Crystal	Symmetry	System	Theory	Remark	Result
clean cubic TaN(100) in a distorted geometry	-	Si atom (in H4NSi2; bonded to H and N, and to 2 N of the surface) of reacted trisilylamine (split into SiH2 (on N and Ta), 3 × H (on Ta) and H4NSi2 (on N and Ta)), coverage 0.65 per nm²	r²SCAN+rVV10	the thin slab distorts; the surface is metastable, as it has a lower form; other products may be lower	bond length Si-H 1.47 Å; bond length Si-N 1.71 Å; shortest bond length Si-N (to the surface) 1.74 Å; longest bond length Si-N (to the surface) 1.80 Å; height above the adsorbate-free surface's top heavy atom 1.6 Å
Mo(110)-(2×1) with 0.5 ML of O in threefold hollow sites	-	Si atom (in C2H8NSi; bonded to 2 H and N, and to O of the surface) of reacted SiH3(NMe2) (split into C2H8NSi (on Mo and O) and H (on Mo)), coverage 0.89 per nm²	r²SCAN+rVV10	other products may be lower	bond length Si-H 1.48 Å; bond length Si-N 1.76 Å; bond length Si-O (to the surface) 1.65 Å; height above the adsorbate-free surface's top heavy atom 1.8 Å
(0001)-oriented β-Si3N4 with surface concentrations of 6.0 × 10¹⁴ NH2/cm² and 6.0 × 10¹⁴ NH/cm²	-	Si atom (in C4H13N2Si; bonded to H and 2 N, and to N of the surface) of the adsorbed product of the step N-H* + SiH(NMe2)3 → N-SiH(NMe2)2* + HNMe2, coverage 0.67 per nm²	r²SCAN+rVV10	the product may have lower forms	bond length Si-H 1.49 Å; bond length Si-N 1.72 Å; bond length Si-N (to the surface) 1.71 Å; height above the adsorbate-free surface's top heavy atom 1.6 Å
clean (001) face of TiSi2 in the C54 structure	-	surface Si atom (bonded to H, 2 Si and 4 Ti; 0.1 Å above the adsorbate-free surface's top heavy atom) beside reacted SiH2(NHtBu)2 (split into C8H21N2Si (on Si and Ti) and H (on Si)), coverage 0.64 per nm²	r²SCAN+rVV10	the thin slab distorts; the surface is metastable, as it has a lower form; other products may be lower	bond length Si-H 1.52 Å; shortest bond length Si-Si 2.46 Å; longest bond length Si-Si 2.60 Å; shortest bond length Si-Ti 2.65 Å; longest bond length Si-Ti 2.93 Å
2×1-reconstructed Si(100) slab with both atoms of every dimer singly H-terminated	-	surface Si atom (bonded to H and 2 Si, and to O of the adsorbate; 0.1 Å above the adsorbate-free surface's top heavy atom; one of 2 alike) beside reacted N2O (split into N2 (with no bond to the surface) and O (on Si)), coverage 0.85 per nm²	r²SCAN+rVV10	other products may be lower	bond length Si-H 1.49 Å; bond length Si-Si 2.35 Å; bond length Si-O (to the adsorbate) 1.66 Å
Si0.5Ge0.5(100)-2×1 with 1 ML of H (one on every dimer atom)	-	surface Si atom (bonded to H, Si and Ge, and to N of the adsorbate; level with the adsorbate-free surface's top heavy atom) beside reacted Sn(NMe2)4 (split into C6H18N3Sn (on Ge) and C2H6N (on Si)), coverage 0.82 per nm²	r²SCAN+rVV10	one random arrangement of the alloy; other products may be lower	bond length Si-H 1.50 Å; bond length Si-Si 2.36 Å; bond length Si-Ge 2.39 Å; bond length Si-N (to the adsorbate) 1.73 Å
clean CoSi2(111) surface with Si–Co–Si trilayer termination	-	Si atom (in C2H8NSi; bonded to 2 H and N, and to Co of the surface) of reacted SiH3(NMe2) (split into C2H8NSi (on Co and Si) and H (on Co and Si)), coverage 0.91 per nm²	r²SCAN+rVV10	other products may be lower	bond length Si-H 1.49 Å; bond length Si-N 1.89 Å; bond length Si-Co (to the surface) 2.25 Å; height above the adsorbate-free surface's top heavy atom 1.7 Å
amorphous SiO2 with 4.1 Si-CH3 groups/nm²	-	Si atom (in a molecule with no bond to the surface; bonded to 2 H and 2 N) of intact adsorbed SiH2(NEt2)2, coverage 0.69 per nm²	r²SCAN+rVV10	one small patch, and a learned potential made the glass	bond length Si-H 1.49 Å; shortest bond length Si-N 1.71 Å; longest bond length Si-N 1.72 Å; height above the adsorbate-free surface's top heavy atom 2.0 Å
amorphous Al2O3 with 7.2 OH groups/nm²	-	Si atom (bonded to 2 H and I, and to O of the surface) of intact adsorbed SiH2I2, coverage 0.90 per nm²	r²SCAN+rVV10	one small patch, and a learned potential made the glass; the surface is metastable, as it has a lower form; partly dissociated, with a bond stretched by over 18%; a bond of the surface opens	bond length Si-H 1.47 Å; bond length Si-I 2.45 Å; bond length Si-O (to the surface) 1.80 Å; height above the adsorbate-free surface's top heavy atom 0.3 Å
bare Cu(111)	-	Si atom (bonded to 2 H and 2 Cl, and to 2 Cu of the surface) of intact adsorbed SiH2Cl2, coverage 1.14 per nm²	r²SCAN+rVV10	-	bond length Si-H 1.68 Å; bond length Si-Cl 2.07 Å; bond length Si-Cu (to the surface) 2.30 Å; height above the adsorbate-free surface's top heavy atom 2.0 Å
gaseous dimethylsilane (SiH2Me2)	-	Si atom (bonded to 2 H and 2 C), isolated molecule	r²SCAN+rVV10	-	bond length Si-H 1.49 Å; bond length Si-C 1.87 Å
Ru(0001) with a quarter monolayer of atomic oxygen adsorbed at hcp hollows in a (2×2) arrangement	-	Si atom (bonded to 3 H and N; Si-N 1.78 Å) of intact adsorbed trisilylamine, coverage 0.99 per nm²	r²SCAN+rVV10	at best metastable, as a reacted form is lower	bond length Si-H 1.48 Å; height above the adsorbate-free surface's top heavy atom 2.5 Å
CuAu-I ordered In0.5Ga0.5As	P-4m2, no. 115	H at an interstitial site neighboring Si on the Ga site, In and Ga in alternate (001) planes (the real alloy is mostly random), charge 0, Cs symmetry	r²SCAN	-	bond length Si-H (at the defect, 64-site cell, one k-point) 1.515 Å; net spin moment 0 μB
hydroxylated monoclinic ZrO2(-111), with 4.5 bridging OH per nm²	-	Si atom (in C4H12NSi; bonded to 2 H and N, and to O of the surface) of the adsorbed product of the step O-H* + SiH2(NEt2)2 → O-SiH2(NEt2)* + HNEt2, coverage 0.75 per nm²	r²SCAN+rVV10	the product may have lower forms	bond length Si-H 1.49 Å; bond length Si-N 1.76 Å; bond length Si-O (to the surface) 1.62 Å; height above the adsorbate-free surface's top heavy atom 1.0 Å
clean NiSi(010) (Pnma setting, b the shortest axis)	-	surface Si atom (bonded to H, 4 Ni and Si; 0.1 Å above the adsorbate-free surface's top heavy atom) beside reacted SiH4 (split into SiH3 (on Ni and Si) and H (on Si)), coverage 0.89 per nm²	r²SCAN+rVV10	the thin slab distorts; the surface is metastable, as it has a lower form; other products may be lower	bond length Si-H 1.50 Å; shortest bond length Si-Ni 2.27 Å; longest bond length Si-Ni 2.45 Å; bond length Si-Si 2.47 Å
gaseous methylsilane (SiH3Me)	-	Si atom (bonded to 3 H and C), isolated molecule	r²SCAN+rVV10	-	bond length Si-H 1.48 Å; bond length Si-C 1.87 Å
bare RuAl (110) substrate	-	Si atom (in C2H7NSi; bonded to H and N, and to 2 Ru and Al of the surface) of reacted SiH3(NMe2) (split into C2H7NSi (on Al and Ru) and 2 × H (on Ru)), coverage 1.00 per nm²	r²SCAN+rVV10	other products may be lower	bond length Si-H 1.50 Å; bond length Si-N 1.85 Å; bond length Si-Ru (to the surface) 2.35 Å; bond length Si-Al (to the surface) 2.60 Å; height above the adsorbate-free surface's top heavy atom 1.9 Å
β-Ga2O3	-	H at an interstitial site neighboring Si on the Ga site, charge 0, at a 4-fold site of Ga, C1 symmetry	r²SCAN	-	bond length Si-H (at the defect) 1.554 Å; net spin moment 0 μB
bare TiN (100) substrate	-	Si atom (bonded to 2 H and 2 Cl, and to N of the surface) of intact adsorbed SiH2Cl2, coverage 0.86 per nm²	r²SCAN+rVV10	at best metastable, as a reacted form is lower	bond length Si-H 1.54 Å; bond length Si-Cl 2.22 Å; bond length Si-N (to the surface) 1.73 Å; height above the adsorbate-free surface's top heavy atom 1.8 Å
gaseous silane (SiH4)	-	Si atom (bonded to 4 H), isolated molecule	r²SCAN+rVV10	-	bond length Si-H 1.48 Å
amorphous InGaZnO4 with 6.9 OH per nm²	-	Si atom (in Cl2HSi; bonded to H and 2 Cl, and to O of the surface) of reacted SiHCl3 (split into Cl2HSi (on O) and Cl (on Ga)), coverage 0.86 per nm²	r²SCAN+rVV10	one small patch, and a learned potential made the glass; the surface is metastable, as it has a lower form; other products may be lower	bond length Si-H 1.46 Å; shortest bond length Si-Cl 2.05 Å; longest bond length Si-Cl 2.08 Å; bond length Si-O (to the surface) 1.60 Å; height above the adsorbate-free surface's top heavy atom 1.0 Å
bare NiAl (110) substrate	-	Si atom (bonded to H and N, and to 2 Ni of the surface) of intact adsorbed SiH3(NMe2), coverage 1.08 per nm²	r²SCAN+rVV10	-	bond length Si-H 1.49 Å; bond length Si-N 1.83 Å; bond length Si-Ni (to the surface) 2.26 Å; height above the adsorbate-free surface's top heavy atom 1.8 Å
monoclinic HfO2	-	H at an interstitial site neighboring Si on the Hf site, charge -1, C1 symmetry	PBEsol at r²SCAN's lattice	-	bond length Si-H (at the defect) 1.420 Å